Crystal & Symmetry & Functional & Result \\
\hline
orthorhombic PtRh$_{2}$Mo & Ama2, orthorhombic & DFT (r2SCAN) & shear modulus 116 GPa; Young's modulus 307 GPa; Poisson ratio 0.33; density 14.3 g/cm³; hydrostatic bulk modulus 293 GPa; universal anisotropy index 0.15 \\
monoclinic Pt$_{2}$Rh$_{2}$NiCo$_{4}$ & C2/m, monoclinic & DFT (r2SCAN) & nearest neighbours (Co–Rh) 2.52 Å; nearest neighbours (Co–Pt) 2.54 Å; nearest neighbours (Ni–Pt) 2.55 Å \\
rhombohedral Pd$_{3}$Te$_{2}$Se$_{6}$ & R-3, rhombohedral & DFT (r2SCAN) & elastic constant (C11) 90.2 GPa; elastic constant (C12) 54.1 GPa; elastic constant (C13) 42.3 GPa; elastic constant (C33) 76.4 GPa; elastic constant (C44) 15.7 GPa; elastic constant (C14) -3.4 GPa \\
tetragonal Fe$_{8}$Cr & I4/mmm, tetragonal & DFT (r2SCAN) & field gradient Vzz (Cr) 2.04 ×10²¹ V/m²; field gradient's asymmetry (Cr) 0.00; quadrupole coupling size (Cr) 7.40 MHz; highest NQR line (Cr) 3.70 MHz \\
tetragonal NbRb$_{2}$I$_{5}$Br & I4mm, tetragonal & r2SCAN+rVV10 & mean Bader basin volume (Rb) 30.8 Å³; mean Bader basin volume (Nb) 14.8 Å³; mean Bader basin volume (I) 48.0 Å³; mean Bader basin volume (Br) 38.7 Å³ \\
orthorhombic HfInAgS$_{3}$ & Cmcm, orthorhombic & DFT (r2SCAN) & hole mass (along a) 0.35 m_e; hole mass (along c) 0.45 m_e; hole mass (along b) 0.82 m_e \\
orthorhombic Ba$_{3}$Li$_{2}$Si$_{2}$ & Pbcm, orthorhombic & r2SCAN + spin-orbit coupling & valence spin splitting 0.00 meV; valence spin splitting coefficient α 0.00 eV Å; conduction spin splitting 0.00 meV; conduction spin splitting coefficient α 0.00 eV Å \\
MgB2O4 & C2/c & DFT (r2SCAN) & hole mass (along a) 2.0 m_e; hole mass (along b) 3.7 m_e; hole mass (normal to the ab plane) 26 m_e \\
rhombohedral Sc$_{8}$AsP$_{3}$Te$_{3}$ & R-3m, rhombohedral & DFT (r2SCAN) & volume 22.8 Å³/atom \\
tetragonal Ce$_{5}$Si$_{4}$ & P4$_{1}$2$_{1}$2, tetragonal & DFT (r2SCAN) & mean Bader basin volume (Ce) 24.1 Å³; mean Bader basin volume (Si) 28.8 Å³ \\
monoclinic PtTa$_{2}$Se$_{2}$S$_{4}$ & C2/m, monoclinic & r2SCAN+rVV10 & shear modulus 25.4 GPa; Young's modulus 64.3 GPa; Poisson ratio 0.27; density 7.64 g/cm³; hydrostatic bulk modulus 34.4 GPa; universal anisotropy index 4.1 \\
tetragonal AlPt$_{5}$Si & P4/mmm, tetragonal & DFT (r2SCAN) & interband ε2 (3 eV) 17; interband ε2 (5 eV) 6.9 \\